First-principles data

- titanium(IV) oxide-II, [010] axis strained by +2.4%, remaining dimensions unchanged: DFT (PBEsol) (remark: without LO-TO splitting) top zone-centre optical mode 788 1/cm [experiment: unstrained TiO2 (rutile, P42/mnm): highest zone-centre phonon = 826 cm⁻¹ (single crystal, B2g mode)]